Simulation summary

GaAlAs₂ in the P-4m2 structure with 6.25% Te occupancy of the As sublattice (1.4×10²¹ cm⁻³) (ordered alloy, neutral dopants in a periodic supercell, undoped r2SCAN lattice parameters, without SOC) was studied in HSE06 on r2SCAN geometries (remark: this method missed its lab check), where its Drude effective mass in the c direction of the dopant-free host with the same number of electrons in rigid bands equals 0.390 m₀ and its optical effective mass perpendicular to the c axis (undoped host, rigid bands, same electron concentration) equals 0.341 m₀.

the surface reaction Pt(CH₃)₂(CO)₂* + O* ⟶ Pt(CH₃)₂(CO)* + CO₂* on the Pt(111) slab was studied in optB88-vdW//rev-vdW-DF2 (remark: the same calculation in rev-vdW-DF2 missed its lab check), where its ΔE‡ from the separately adsorbed reactants equals 1.07 eV.

Within LAK on r2SCAN+rVV10 geometries, HfS₂ (P-3m1) with 5.56% of the S sites occupied by Cl (1.7×10²¹ cm⁻³) (layered bulk, periodic dopants (q = 0), undoped r2SCAN+rVV10 cell, w/o SOC) (remark: not checked against measurements) is found to have a VBM energy of the doped crystal relative to the pristine VBM, after alignment at the host cores of -0.143 eV, a Bloch spectral weight of the VB edge of 90 %, a Cl character of the VBM of 1.3 %, a CBM energy of the doped crystal relative to the pristine CBM, after alignment at the host cores of -0.021 eV, a spectral weight P_Km(k) of the conduction band edge state of 97 % and a Cl-projected weight of the conduction-band edge of 0.4 %.

the reaction SiH3CH3* → SiH2CH3* + H* on Si-terminated CoSi2(111) precovered with 2.7 Me-amd per nm² (1.49 nm² cell, Me-amd: N,N'-dimethylacetamidinate) was studied in RPBE//rev-vdW-DF2 (remark: the layer rearranges into a lower form than its reference; the layer has a lower arrangement that the search missed; counts from the reactant's rearranged layer; the top may be too high, as its layer is in a higher form than the reactant's; the reactant is unbound in this method, so this means little), where its activation energy from the adsorbed reactant equals 1.58 eV.

Ca on Al's site next to F on O's site in α-Al2O3 [R-3c] (charge +1, spin 1/2, about C1 symmetry, nucleus: O with 4 Al at 1.87 to 2.17 Å and 1 O at 2.12 Å, with the most spin) was studied in DD-PBE0 on HSE06 geometries, where its ¹⁷O Fermi contact term equals -66.5 MHz, its anisotropic ¹⁷O hyperfine coupling constant b (A∥ = a + 2b) equals -83.4 MHz, its eQV_zz/h at the ¹⁷O nucleus equals -8.77 MHz and its spin-up minus spin-down electron count in the atom's Voronoi cell equals 0.505 electrons.

Within LAK on r2SCAN geometries, a Zn atom (neighbours O at 1.89, 2.00 and 2.00 Å; H at 1.66 Å; nearest metal Zn at 2.79 Å; 1.66 Å from the defect) at two interstitial H from a split H2 (charge 0; as one H on metal and a hydroxyl; the metals nearest to either H are Zn at 1.7 Å, Zn at 1.7 Å, Zn at 2.3 Å, Ga at 2.4 Å and Ga at 2.6 Å) in amorphous InGaZnO4 of low density (5.53 g/cm³) (remark: such values missed their lab check; a learned potential made the glass) is found to have a nuclear quadrupole coupling constant C_Q of ⁶⁷Zn of -13.0 MHz and a quadrupole asymmetry parameter η of 0.42.

The ligand transfer O* + SOBr2 → O-SOBr* + Br*, which hands Br to a top In atom (originally bonded to 5 O) on clean bixbyite In₂O₃(111) (A = 1.78 nm² per surface cell) was studied in HSE06-D3(BJ)//r2SCAN+rVV10 (remark: not checked against measurements; the ligand ends on another atom), where its minimum ΔE_rxn over the sites sampled (separated reactants → product) equals -3.12 eV.

Within rev-vdW-DF2, atomic Cl adsorbed on Si-terminated tetragonal MoSi₂(112) precovered with 1.8 C₆H₆ per nm² (lateral cell area: 1.65 nm²) (remark: this method missed its lab check on clean surfaces; an adsorbed state may be short-lived; the clean surface's cell may differ in width) is found to have a coverage-induced change in adsorption energy from the clean surface (positive if weaker) of 0.08 eV.

A C atom (bonded to 1 O at 1.47 Å and 3 Si at 1.93 to 1.98 Å; 2.5 Å from the defect's centre; 0.6 Å into the 4H-SiC from the interface at the C face (000-1) of 4H-SiC) at interstitial H (charge +1; 2.3 Å into the 4H-SiC from the interface at the C face (000-1) of 4H-SiC) in a stack of nitrided SiO₂ on the 4H-SiC{0001} faces was studied in HSE06 ΔSCF (remark: atoms' shifts narrowly missed their lab check; one small model of the interface; not converged with the cell's size), where its C 1s core-level shift (CLS) referenced to the average binding energy inside the 4H-SiC with the defect absent equals 2.96 eV.

gaseous V(SMe)4⁻ (triplet, anion of: tetrakis(methanethiolato)vanadium) was studied in B2GP-PLYP-D3(BJ)//ωB97X-D3(BJ) (remark: the singlet is spin-contaminated, so the true gap is probably about twice this), where its S–T gap E_singlet − E_triplet (without ZPVE) equals 0.49 eV.

wurtzite ZnO with Mn on 33.3% of the cation sites (stress-free, one quasi-random Zn32Mn16O48 cell) was studied in HSE (remark: not checked against measurements; an electronic state is unsure), where its open-circuit longitudinal sound velocity along the c axis equals 6.32 km/s.

Substitutional Ba on the Si site in 4H-silicon carbide [P6₃mc] (4H polytype, quasicubic silicon site, -2 charge state) was studied in HSE06 (partly with r2SCAN force constants) + T-matrix (remark: not checked against measurements; the defect's scattering is probably a little low; a charged defect's resonance can depend on the cell's size; from a small supercell, whose images affect the defect strongly), where its lowest resonance frequency in phonon scattering from the phase shifts, including broad resonances equals 2.9 THz.